When a F_O center (site 5 of 5) in ordered Ge0.5Si0.5O2 (C2, monoclinic) (1/24 substitution) is calculated with SevenNet-l3i5 (machine-learned potential), the energy of substitution is 1.32 eV.
When a Mn_W center in TiW2CN2 (P-6m2, hexagonal) (1/8 substitution) is calculated with PET-OMat-S (machine-learned potential), the energy of substitution is 1.11 eV.
We ran GGA-PBE on a Cr_Re center in Ti2ReRu (Fm-3m, cubic) (1/8 substitution) and found that its energy of substitution is 0.59 eV.
We ran SevenNet-0 (machine-learned potential) on a F_O center (site 3 of 5) in Nb3HfO8 (Immm, orthorhombic) (1/16 substitution) and found that its energy of substitution is 0.26 eV.
We ran GGA-PBEsol on a Hg_Al center in C54 RuAl2 (1/16 substitution) and found that its energy of substitution is 2.46 eV.
When a Hf_Ti center in r-TiAl2 (1/8 substitution) is calculated with TPSS (remark: doubtful: it includes the strain energy of another functional's geometry), the energy of substitution is 0.13 eV.
When Ta substituting for Nb in TiNbN2 (Pmm2) (1 in 8) is calculated with PET-OMAD-S (machine-learned potential), the energy of substitution is -0.05 eV.
When a Si_Ge center (next to 3 Ir and 6 Pd) in IrPdGe (P31m, trigonal) (1/9 substitution) is calculated with GGA-PBE, the energy of substitution is -0.81 eV.